Calculated properties

Calculations on IrGe [No. 62] (r2SCAN structure, axes b < a < c) with LAK + Boltzmann transport with a constant mean free path (remark: not checked against measurements) yield a transverse orbital magnetoresistance Δρ/ρ at Bλ = 100 T nm (averaged over three axes) of 1.1 %, a transverse orbital magnetoresistance Δρ/ρ at Bλ = 1000 T nm (averaged over three axes) of 29 %, an ordinary (orbital) longitudinal magnetoresistance averaged over three axes at a field–mean-free-path product of 100 T nm of 0.63 % and an ordinary (orbital) longitudinal magnetoresistance averaged over three axes at a field–mean-free-path product of 1000 T nm of 16 %. Calculations on the gas-phase reaction HBr → Br + H with ωB97M(2)//PBE0-D3(BJ) (remark: not checked against measurements) yield a molar reaction enthalpy at 298 K of 360.5 kJ/mol. Calculations on a carbon-for-tantalum substitution (C_Ta) in B-tantalum(V) oxide [No. 15] (in the growth that favours it most, with chemical potentials relative to the elements of -1.89 eV for C and -8.07 eV for Ta) with r²SCAN with HSE06 band edges (remark: not checked against measurements) yield a defect formation energy of the +3 charge state for EF at the valence band edge of -0.74 eV, a defect formation energy of the +2 charge state for EF at the valence band edge of 0.42 eV, a defect formation energy of the 0 charge state for EF at the valence band edge of 3.26 eV, a defect formation energy of the -1 charge state for EF at the valence band edge of 4.38 eV and a defect formation energy E^f for a mid-gap Fermi level of 2.01 eV. With LAK on r²SCAN geometries, we obtain for a Ga atom (bonded to 4 O at 1.81 to 1.91 Å) (the lower in coupling of 2 such) in amorphous oxide of Ga and Zn in the atomic ratio 2:1 (defect-free, quenched sample 2) (remark: such values missed their lab check; a learned potential made the glass) a C_Q (e²qQ/h) of ⁷¹Ga of -18.5 MHz. Calculations on the dissociation step *CoH(PF3)4 → *CoH(PF3)3 + *PF3 on the (110) facet of CoAl terminated by both Al and Co with optB88-vdW//rev-vdW-DF2 (remark: the same calculation in rev-vdW-DF2 missed its lab check; only an estimate, as no saddle converged; a reactant or product has no intact minimum; further bonds break past the saddle) yield an activation energy from the adsorbed reactant of 1.19 eV and a transition-state energy relative to the gas-phase reactant of 0.46 eV. Calculations on an In atom (bonded to 5 O and 1 H; to 6 O without the defect; 1.97 Å from the defect) at an O vacancy holding one H (charge +1; as H on metal; the missing O was bonded to 1 In and 3 Zn; nearest metals Zn at 1.7 Å, In at 2.2 Å, Zn at 2.4 Å, Zn at 2.5 Å and In at 3.3 Å) in amorphous In-Zn oxide (In:Zn = 1:1) with LAK on r²SCAN geometries (remark: such values missed their lab check, which had only other elements; a learned potential made the glass) yield an indium-115 quadrupolar coupling C_Q of -63 MHz. With r²SCAN-D4//ωB97X-D3(BJ), we obtain for Cl⁻ formation from gaseous IrF3Cl by electron-induced ion-pair dissociation, leaving IrF3⁺ (remark: not checked against measurements; includes a large, rough spin-orbit shift; a ground state's spin is unsure) a thermodynamic threshold (T = 0 K) of 10.41 eV. Calculations on an O vacancy holding one H in amorphous In-Zn oxide (In:Zn = 2:1) (charge 0, with H bonded to Zn at 1.72 Å, In at 1.87 Å, and 2.65 Å from the nearest O) with r2SCAN (remark: a learned potential made the glass) yield a Bader charge of H of -0.38 e. Calculations on an interstitial H defect in a metal/orthorhombic Hf0.5Zr0.5O2/metal sandwich with W(001) as both electrodes (3.0 Å inside the electrode from interface 1, 7.5×10¹³ per cm²) with HSE06 (remark: one site in one model; not checked against measurements) yield an E^f at EF of the metal electrode, vs. H2 molecules of 0.52 eV. With PBE0-D3(BJ)//ωB97X-D3(BJ), we obtain for the gas-phase ion-pair formation e⁻ + SiHBr2 → SiBr2⁺ + H⁻ + e⁻ (remark: not checked against measurements) a thermodynamic threshold (T = 0 K) of 10.60 eV. With r²SCAN+rVV10, we obtain for the reaction Zr(hfac)2* + F* + Hhfac(g) → Zr(hfac)3* + HF(g) at a top Zr atom (originally bonded to 6 F) on β-ZrF4(-111) (1.80 nm² cell) (remark: not checked against measurements; a state may be metastable) an energy change on ligand uptake of -0.08 eV. With HSE06, we obtain for Pb-doped monoclinic Hf0.5Zr0.5O2 (P21/c) with Pb on 9.38% of cation sites and charge-compensating vacancies on 4.69% of O sites (stress-free, one quasi-random Zr15Hf14Pb3O61 cell) (remark: not checked against measurements) a smallest pseudocubic lattice constant of 5.180 Å, an intermediate axis length of the pseudocubic unit cell of 5.184 Å and a largest pseudocubic lattice parameter of 5.355 Å. Calculations on an O atom (bonded to 1 In, 1 Ga and 2 Zn; 3.96 Å from the defect) at interstitial H (charge +1; as a hydroxyl; nearest metals Ga at 2.3 Å, In at 2.5 Å, Ga at 2.5 Å, Zn at 2.6 Å and Ga at 2.7 Å) in a-InGaZnO4 model prepared by cooling at 270 K/ps with LAK on r²SCAN geometries (remark: such values missed their lab check; a learned potential made the glass) yield a ¹⁷O quadrupole coupling C_Q (eQV_zz/h) of 1.34 MHz. Calculations on a free-standing (101) film of 5 cation layers cut from tetragonal (P42/nmc) HfO2 (indexed on a 3.6 × 3.6 × 5.2 Å cell, with 1 NH3 taken up on each face per 45 Å² cell) with PBEsol on r²SCAN+rVV10 geometries (remark: not checked against measurements) yield a polymorph energy of the bulk from which the slab was cut, measured from the monoclinic (P21/c) bulk of 134.8 meV per cation. With HSE06 on r²SCAN geometries, we obtain for an O atom (bonded to 2 In and 1 Ga; 3.15 Å from the defect) at interstitial H (charge +1; as a hydroxyl; nearest metals Zn at 2.5 Å, In at 2.6 Å, In at 2.7 Å, In at 2.9 Å and In at 3.2 Å) in amorphous In-Ga-Zn oxide (In:Ga:Zn = 2:1:1) (remark: such values missed their lab check; a learned potential made the glass) a ¹⁷O quadrupole coupling C_Q (eQV_zz/h) of 4.68 MHz. With HSE06 ΔSCF on r²SCAN+rVV10 geometries, we obtain for an O atom (bonded to C and Hf; one of 3 alike) of intact adsorbed Hf(OMe)4 on amorphous SiO2 with 4.1 OH per nm² (coverage 0.69 per nm²) (remark: not checked against measurements; one small patch, and a learned potential made the glass; the surface is metastable, as it has a lower form) an O 1s binding energy shift relative to O bonded to C and Hf in gas-phase Hf(OMe)4 of -0.13 eV. With HSE06, we obtain for Cl on C's site next to a vacancy of Si in 4H-SiC [P63mc] (4H polytype, charge +2, spin 3/2, on the hexagonal site of Si and the quasi-cubic site of C, about Cs symmetry, nucleus: Si with 4 C at 1.84 to 1.89 Å, 1.84 Å from the atom with the most spin, mean of 4 alike) (remark: a state with opposed spins is lower; the ground state is unsure; the isotropic part lacks core polarization) an eigenvalue of A(²⁹Si) closest to zero of 10.6 MHz, a median-magnitude eigenvalue of A(²⁹Si) of 10.9 MHz and a largest-magnitude principal component of A(²⁹Si) of 11.4 MHz. With PBEsol + Boltzmann transport with a constant mean free path, we obtain for B2 OsAl (r2SCAN structure) (remark: the same calculation in r2SCAN missed its lab check) a 295 K Hall concentration (unsigned, from the mean Hall coefficient) of 4.80 ×10²² cm⁻³ and a ratio of Hall mobility to mean free path (in nm) at 295 K of 2.35 cm2/V·s. Calculations on a W atom (in C5O5W; bonded to 5 C, and to 3 W of the surface) of the adsorbed product of the step W(CO)6 → W(CO)5* + CO* on clean (110) surface of tungsten (coverage 0.88 per nm²) with r²SCAN+rVV10 (remark: the product may have lower forms) yield a W-C bond length (min) of 2.03 Å, a W-C bond length (max) of 2.22 Å, a shortest bond length W-W (to the surface) of 2.73 Å, a longest bond length W-W (to the surface) of 3.36 Å and a vertical distance above the highest heavy atom of the adsorbate-free surface of 2.2 Å. Calculations on the 25° asymmetric boundary in hcp ruthenium where an (-2 2 0 5) plane meets an (-1 1 0 1) plane with r2SCAN (remark: not checked against measurements) yield a grain-boundary energy γGB of 1.49 J/m2. With B2GP-PLYP-D3(BJ)//ωB97X-D3(BJ), we obtain for the gas-phase dissociative electron attachment e⁻ + TiCl2(NMe2) → TiCl(NMe2)⁻ + Cl (remark: not checked against measurements; a ground state's spin is unsure; spin-contaminated) a thermodynamic threshold (T = 0 K) of 4.42 eV. Calculations on the reaction Al(CH3CH(CH2)CH3)2(acac)* → Al(CH3CH(CH2)CH3)2* + acac* on Al/Ir-terminated IrAl(110) (acac: acetylacetonate) with harmonic transition-state theory on RPBE//rev-vdW-DF2 (remark: an earlier saddle may be higher; no saddle, and the path may rise further; the reactant is unbound in this method, so this means little) yield a log10 k_fwd (s⁻¹) at 200 °C of 3.5, a log10 k_fwd (s⁻¹) at 300 °C of 5.1 and a log10 k_fwd (s⁻¹) at 400 °C of 6.2. With PBE0-D3(BJ)//ωB97X-D3(BJ), we obtain for the gas-phase dissociative electron attachment e⁻ + MoCl5(OMe2) → MoCl4(OMe2)⁻ + Cl (remark: not checked against measurements) a thermodynamic threshold (T = 0 K) of -0.80 eV. With r2SCAN, we obtain for fluorine at an interstitial site (F_i) in zircon-type hafnium orthosilicate (remark: a lower state may be missing) a number of unpaired spins in charge state +1 of 0.0, a number of unpaired spins in charge state 0 of 1 and a number of unpaired spins in charge state -1 of 0.0. Calculations on the gas-phase ion-pair formation e⁻ + YBr2(NH2) → YBr(NH2)⁺ + Br⁻ + e⁻ with r²SCAN-D4//ωB97X-D3(BJ) (remark: not checked against measurements) yield a thermodynamic threshold (T = 0 K) of 7.40 eV. With PBE0-D3(BJ)//ωB97X-D3(BJ), we obtain for the electron-induced loss of a singly charged chlorine cation from gas-phase BCl3 leaving neutral BCl2 and 2 free electrons (remark: not checked against measurements) a thermodynamic threshold (T = 0 K) of 17.99 eV. Calculations on the gas-phase ion-pair formation e⁻ + AuMe(NH3) → Au(NH3)⁺ + CH3⁻ + e⁻ with B2GP-PLYP-D3(BJ)//ωB97X-D3(BJ) (remark: not checked against measurements) yield a thermodynamic threshold (T = 0 K) of 10.20 eV. With r²SCAN with spin–orbit coupling + Boltzmann transport with a constant mean free path, we obtain for PdHg [No. 198] (r2SCAN structure) (remark: not checked against measurements) a transverse orbital magnetoresistance Δρ/ρ at Bλ = 100 T nm (averaged over three axes) of 3.4 %, a transverse orbital magnetoresistance Δρ/ρ at Bλ = 1000 T nm (averaged over three axes) of 72 %, an ordinary (orbital) longitudinal magnetoresistance averaged over three axes at a field–mean-free-path product of 100 T nm of 1.9 % and an ordinary (orbital) longitudinal magnetoresistance averaged over three axes at a field–mean-free-path product of 1000 T nm of 35 %. Calculations on the elementary step SiF3I* + * → SiF2I* + F* on CoSi2(111) with Si termination with harmonic transition-state theory on optB88-vdW//rev-vdW-DF2 (remark: the same calculation in rev-vdW-DF2 missed its lab check on barriers; a lower path, on which other bonds change too, may exist) yield a log10 k_fwd (s⁻¹) at 200 °C of 1.0, a log10 k_fwd (s⁻¹) at 300 °C of 3.0, a log10 k_fwd (s⁻¹) at 400 °C of 4.3, a lg(k_rev/s⁻¹) at 300 °C, site-normalised, unit coverages of -1.0 and a log10 of the reactive sticking coefficient at 300 °C of -9.9. With binary-encounter-Bethe (BEB) theory on Hartree-Fock orbitals with an ωB97M-V threshold, we obtain for gaseous CF3SF5 (name: trifluoromethylsulfur pentafluoride) (remark: not checked against measurements; its ionization threshold is unsure) a total ionization cross section at an incident electron energy of 200 eV of 10.1 Å², a total ionization cross section at an incident electron energy of 500 eV of 6.95 Å² and a total ionization cross section at an incident electron energy of 1000 eV of 4.50 Å². With r2SCAN, we obtain for an interfacial Si dangling bond (O₂Si back-bonds) at the Si(110)/SiO2 interface (1.4 Å into the amorphous SiO2 from interface 1, total charge 0, reaction: Si• + H2O → Si-OH + H) (remark: one path at one site in one model; the released atom ends up bonded, not free; an end point may not be fully relaxed; more than one step, with one saddle converged; the path dips below its start; not checked against measurements) an energy barrier from the initial state to the transition state of 0.44 eV. With optB88-vdW//rev-vdW-DF2, we obtain for the reaction Ti(HBr)N* → TiN* + HBr* on N/Ti-terminated TiN(100) (remark: the same calculation in rev-vdW-DF2 missed its lab check; freeing the products takes more than this barrier; only an estimate, as no saddle converged; a reactant or product has no intact minimum) an activation energy from the adsorbed reactant of 0.20 eV.